{"formula": "Cd3SSe2", "sg": "Cmc21", "xc": "MACE-MPA-0 (machine-learned potential)", "E_form [eV atom⁻¹]": -0.64}
{"formula": "Ti3Co3Ge2Si", "sg": "P-6", "xc": "r2SCAN", "remark": "doubtful: it includes the strain energy of another functional's geometry", "E_form [eV atom⁻¹]": -0.61}
{"formula": "stishovite (SiO2)", "sg": "P42/mnm", "xc": "PBE+D4", "remark": "doubtful: it includes the strain energy of another functional's geometry", "E_form [eV atom⁻¹]": -2.71, "lab value": "formation enthalpy = -874.4 kJ/mol (stishovite, 298 K)"}
{"formula": "Cd2SiO4", "sg": "Imma", "xc": "PBEsol", "E_form [eV atom⁻¹]": -1.71}
{"formula": "HfN", "sg": "P63mc", "xc": "PBEsol", "E_form [eV atom⁻¹]": -1.44, "lab value": "HfN (B1, Fm-3m): formation enthalpy = -88.2 kcal/mol, or -1.91 eV/atom (298 K)"}
{"formula": "Sn2Si4C5Ge", "sg": "Cm", "xc": "LDA", "E_form [eV atom⁻¹]": 0.42}
{"formula": "ordered GaP0.875Sb0.125", "sg": "Cm", "xc": "SevenNet-0 (machine-learned potential)", "E_form [eV atom⁻¹]": -0.37}
{"formula": "SnSi2CGe2", "sg": "Imm2", "xc": "PET-OMAD-S (machine-learned potential)", "E_form [eV atom⁻¹]": 0.18}
{"formula": "RhCu", "sg": "P-6m2", "xc": "LDA", "remark": "doubtful: it includes the strain energy of another functional's geometry", "E_form [eV atom⁻¹]": 0.17}
{"formula": "Cr2CoAl", "sg": "F-43m", "xc": "PBE", "remark": "doubtful", "E_form [eV atom⁻¹]": -0.04}
{"formula": "PVO4", "sg": "I-4", "xc": "WC", "remark": "doubtful: it includes the strain energy of another functional's geometry", "E_form [eV atom⁻¹]": -2.11}
{"formula": "ordered In0.5Ga1.5AlAsN2", "sg": "Cm", "xc": "WC", "E_form [eV atom⁻¹]": -0.50}
{"formula": "TiMnGa2", "sg": "Pmmm", "xc": "PBEsol", "E_form [eV atom⁻¹]": -0.27}
{"formula": "WMo3C4", "sg": "Imm2", "xc": "PBEsol", "E_form [eV atom⁻¹]": -0.23}
{"formula": "ordered WHf0.5Ti0.5O4", "sg": "Cmm2", "xc": "r2SCAN", "E_form [eV atom⁻¹]": -2.69}
{"formula": "BaSrHfSnO6", "sg": "I-4", "xc": "PBE", "E_form [eV atom⁻¹]": -2.85}
{"formula": "AlCdZr2Ni4In2", "sg": "Amm2", "xc": "LDA", "E_form [eV atom⁻¹]": -0.30}
{"formula": "B11 ZrAg", "xc": "PBEsol", "E_form [eV atom⁻¹]": -0.16}
{"formula": "ZrPtGe2", "sg": "Pmn21", "xc": "PBEsol", "E_form [eV atom⁻¹]": -0.63}
{"formula": "In6Ga6P9Sb2As", "sg": "Pm", "xc": "PBEsol", "E_form [eV atom⁻¹]": -0.22}
{"formula": "Y3In3AlGaN8", "sg": "Cm", "xc": "r2SCAN", "remark": "doubtful: it includes the strain energy of another functional's geometry", "E_form [eV atom⁻¹]": -0.79}
{"formula": "Ta2Nb4C3", "sg": "C2/m", "xc": "PET-OMAD-S (machine-learned potential)", "E_form [eV atom⁻¹]": -0.58}
{"formula": "Ta2VC3", "sg": "I4/mmm", "xc": "RPBE", "remark": "doubtful: it includes the strain energy of another functional's geometry", "E_form [eV atom⁻¹]": -0.57}
{"formula": "ordered NiSi0.75Ge0.25", "sg": "Pm", "xc": "MACE-MPA-0 (machine-learned potential)", "E_form [eV atom⁻¹]": -0.46}
{"formula": "NaGeN", "sg": "P63mc", "xc": "PBE", "E_form [eV atom⁻¹]": -0.13}
{"formula": "K2WBr3Cl3", "sg": "Fmm2", "xc": "r2SCAN", "E_form [eV atom⁻¹]": -1.39}
{"formula": "CoAsP", "sg": "P21", "xc": "PBE", "E_form [eV atom⁻¹]": -0.40}
{"formula": "ordered ZrPtGe0.5Si0.5", "sg": "R3m", "xc": "PBE", "E_form [eV atom⁻¹]": -1.02}
{"formula": "NbSi6C7", "sg": "R3m", "xc": "MACE-MPA-0 (machine-learned potential)", "E_form [eV atom⁻¹]": -0.19}
{"formula": "ordered Ga1.5Al1.5NP2", "sg": "Cm", "xc": "PBEsol", "remark": "doubtful: it includes the strain energy of another functional's geometry", "E_form [eV atom⁻¹]": -0.39}
{"formula": "Ti4C3N", "sg": "Pm-3m", "xc": "PBEsol", "E_form [eV atom⁻¹]": -1.21}
{"formula": "LaLuO3", "sg": "P3m1", "xc": "PBEsol", "remark": "doubtful: it includes the strain energy of another functional's geometry", "E_form [eV atom⁻¹]": -3.44}